DFT results

SiO2 on Si(001), Si atom (bonded to 1 F at 1.59 Å, 1 O at 1.62 Å and 2 Si at 2.32 to 2.33 Å; bonded to the added F; 1.3 Å into the Si from the interface) at a Si dangling bond (backed by two Si and one O) with added F (charge 0; 0.7 Å into the Si from the interface) in a stack; HSE06 ΔSCF (remark: atoms' shifts narrowly missed their lab check; one small model of the interface; the frozen core made Si's shifts 12% too large in test molecules); ΔBE (Si 2p, same atom, with defect minus without) 0.85 eV
the aqueous cleavage of the Si-N bond of Si(NH2)3-NHSiH3 (a cluster model of silicon nitride) by H3PO4, 3 further explicit waters, etchant at 1 mol/L, associative path; r2SCAN-D4/SMD//B3LYP-D4 (remark: this method missed its lab check; the change with temperature is unreliable; probably overstates the barrier, as another protonated group would leave first; ωB97M-V's Si-N barriers are far below those from measured etch rates); base-10 logarithm of the per-bond Eyring rate in s⁻¹ at 80 °C and an etchant concentration of 1 mol L⁻¹ 6.3; base-10 logarithm of the per-bond Eyring rate in s⁻¹ at 160 °C and an etchant concentration of 1 mol L⁻¹ 7.5
a shorted capacitor of wurtzite GaN (0001) between Re(0001) electrodes, 8 cation planes thick, hcp Re strained to fit the film, abrupt single-domain model, at the interface that the polarization points toward; r2SCAN+rVV10 (remark: not checked against measurements; the film reconstructed here); d(outermost film cations–first electrode plane) 2.45 Å; Δz$_{buckling}$ (first electrode layer) 0.07 Å; electrode Bader charge (half nearest the interface) -1.16 e/nm²; avg. Bader charge, outermost film N -1.56 e; maximum height of the film's N atoms above its outermost cation plane -0.70 Å
amorphous mixed oxide of indium, gallium and zinc in the atomic proportions 2:1:1, O atom (bonded to 3 In and 1 Ga; 2.75 Å from the defect) at an O vacancy (charge 0; the missing O was bonded to 3 In and 1 Zn; nearest metals Zn at 1.8 Å, In at 1.9 Å, In at 2.1 Å, In at 2.2 Å and In at 3.6 Å); HSE06 on r2SCAN geometries (remark: such values missed their lab check; a learned potential made the glass; includes a lasting rearrangement of the glass); ¹⁷O quadrupolar coupling constant C_Q -2.90 MHz